Computed values

CaMgGe (No. 216), under biaxial strain of -2% in the (111) plane | PBE+D3 | volume per atom: 24.9 Å³ per atom
Cd<sub>3</sub>In (No. 221), with the lattice vectors of Ag<sub>3</sub>In | DFT-PBE | bulk modulus B<sub>0</sub>: 127 GPa
ordered RuGe<sub>0.5</sub>Si<sub>0.5</sub> (No. 4) | DFT-PBEsol | unit-cell edge length a: 4.752 Å | b lattice parameter: 4.760 Å | c-axis lattice parameter: 4.767 Å | density ρ: 9.328 g cm⁻³ | mean nearest-neighbor separation: 2.410 Å | interaxial angle β in the conventional cell: 90.95 °
SnO (No. 31) | DFT-r2SCAN | calculated E<sub>g</sub>: 1.67 eV [experiment: SnO (P4/nmm): band gap = 0.7 eV (indirect, optical absorption)]
C<sub>3</sub>Si (No. 115), under biaxial strain of -1% in the (001) plane | DFT-PBEsol | unit-cell edge length a: 2.755 Å | c-axis lattice parameter: 4.114 Å | density ρ: 3.411 g cm⁻³ | mean nearest-neighbor separation: 1.674 Å | minimum distance from Si to its nearest neighbors: 1.823 Å | longest Si–X distance (X = first-shell neighbor): 1.823 Å
Cs<sub>2</sub>SnBrI<sub>5</sub> (No. 107) | DFT-r2SCAN | unit-cell edge length a: 8.315 Å | c-axis lattice parameter: 11.67 Å | density ρ: 4.524 g cm⁻³ | mean nearest-neighbor separation: 3.107 Å
ScGaAlN<sub>3</sub> (No. 44) | MACE-MPA-0 (machine-learned potential) | volume per atom: 10.0 Å³ per atom
In<sub>2</sub>O<sub>3</sub> (No. 148) | DFT-r2SCAN | CBM effective mass: 0.21 m_0 [experiment: In2O3 (cubic, Ia-3): electron mass = 0.3 m_e]
Si2GeSn (Pmm2), +1% uniaxial strain along [001] | DFT-PBEsol | longest Sn–X distance (X = first-shell neighbor): 2.601 Å | mean ε<sub>trans</sub>: -0.296 %
ordered Mg<sub>0.75</sub>Zn<sub>0.25</sub>Se (No. 221) | SevenNet-0 (machine-learned potential) | polycrystalline longitudinal sound velocity: 4.942 km s⁻¹ | polycrystalline transverse sound velocity: 2.675 km s⁻¹ | Debye temperature from elastic constants: 323.8 K
Fe<sub>3</sub>CoMnNi (No. 99) | MACE-MPA-0 (machine-learned potential) | volume per atom: 11.3 Å³ per atom
CoMoS<sub>2</sub>Se<sub>2</sub>, atomically thin sheet, uniaxial strain ε<sub>yy</sub> = -3%, y in-plane and ⊥ shortest lattice vector | DFT-PBE | in-plane strain perpendicular to the loading direction: 1.706 %
ordered PbTi<sub>0.5</sub>Hf<sub>0.5</sub>O<sub>3</sub> (No. 123) | vdW-DF-cx (remark: doubtful) | reciprocal of the direction-averaged inverse hole effective mass: 1.681 m_0
SnSe<sub>2</sub>, atomically thin sheet, both in-plane lattice constants changed by +2.4% | SevenNet-0+D3(BJ) (machine-learned potential) (remark: without LO-TO splitting) | maximum zone-center phonon frequency (no LO-TO splitting): 188 cm-1
ordered Zn<sub>2</sub>Ge<sub>0.5</sub>Si<sub>0.5</sub>O<sub>4</sub> (No. 82), shear strain of +1.2% between the [001] and [100] directions | DFT-PBEsol | mean nearest-neighbor separation: 1.778 Å | minimum distance from Zn to its nearest neighbors: 1.952 Å | longest Zn–X distance (X = first-shell neighbor): 1.976 Å
Al<sub>6</sub>C<sub>3</sub>O<sub>2</sub> (No. 166) | DFT-PBE | volume per atom: 11.8 Å³ per atom
SnGeS2Se2 (Pm), +2.4% uniaxial strain along [001], other dimensions held | PET-OMAD-S+D3(BJ) (machine-learned potential) | lowest zone-centre optic mode frequency (negative when imaginary): 76.71 cm-1
ordered Ba<sub>0.5</sub>Ca<sub>0.5</sub>ZrO<sub>3</sub> (No. 123) | DFT-PBE | heat of formation: -3.24 eV atom⁻¹
InAlZnO4 (R3m) | SCAN | reciprocal of the direction-averaged inverse hole effective mass: 2.249 m_0
CoPd (R-3m), at 6 GPa | DFT (LDA) | total magnetic moment per atom: 1.07 μB/atom [experiment: CoPd (phase not stated) at ambient pressure: saturation moment per atom = 1.16 μB]
La4CuAlO8 (C2/m) | LDA (VWN) | calculated E<sub>g</sub>: 0.26 eV
TiSiO4 (C2) | rigid-ion Morse (force field) | volume per atom: 18.8 Å³ per atom
Fe<sub>3</sub>IrPt<sub>3</sub>Ni<sub>5</sub> (No. 47) | DFT (LDA) | total magnetic moment per atom: 1.10 μB/atom
Ni3Pd (Fm-3m), at 8 GPa | MACE-MPA-0 (machine-learned potential) | volume per atom: 11.7 Å³ per atom
ScPb<sub>2</sub>SbO<sub>6</sub> (No. 44), under biaxial strain of -1.6% in the (100) plane | DFT (LDA) | CBM effective mass: 0.33 m_0
ScGaAl<sub>2</sub>O<sub>6</sub> (No. 6) | SevenNet-0 (machine-learned potential) | lowest zone-centre optic mode frequency (negative when imaginary): -46.85 cm-1
Sr<sub>2</sub>MgWO<sub>6</sub> (No. 225), at 2 GPa | MACE-MPA-0 (machine-learned potential) | volume per atom: 12.8 Å³ per atom
TiTaNbN<sub>3</sub> (No. 44), under biaxial strain of +1.2% in the (010) plane | DFT (LDA) | electronic density of states near the Fermi level (within about 0.2 eV): 0.421 states/eV per atom | energy relative to the unstrained structure: 6.978 meV/atom | average in-plane stress (σ<sub>xx</sub> + σ<sub>yy</sub>)/2 (tensile > 0): 8.870 GPa
LiBaGaF<sub>6</sub> (No. 163) | DFT-PBE | unit-cell edge length a: 5.326 Å | c-axis lattice parameter: 11.18 Å | density ρ: 3.965 g cm⁻³ | mean nearest-neighbor separation: 2.026 Å | minimum distance from Ga to its nearest neighbors: 1.933 Å | longest Ga–X distance (X = first-shell neighbor): 1.933 Å
SnMoS<sub>2</sub>Se<sub>2</sub> (No. 156) | DFT-PBE (remark: doubtful: it includes the strain energy of another functional's geometry) | heat of formation: -0.25 eV atom⁻¹
ordered Hf<sub>0.75</sub>Zr<sub>0.25</sub>N (No. 12), uniaxially strained by +1.5% along [010] | DFT-r2SCAN | electronic density of states near the Fermi level (within about 0.2 eV): 0.307 states/eV per atom | energy relative to the unstrained structure: 2.942 meV/atom | applied uniaxial stress (σ > 0 for tension): 5.474 GPa
Ba<sub>2</sub>LaSbO<sub>6</sub> (No. 225) | DFT-PBE | modulus of rigidity (Hill average): 53.00 GPa | polycrystalline Young's modulus (Hill): 138.4 GPa | elastic modulus C<sub>11</sub>: 230.0 GPa | elastic modulus C<sub>12</sub>: 62.83 GPa | elastic modulus C<sub>44</sub>: 38.73 GPa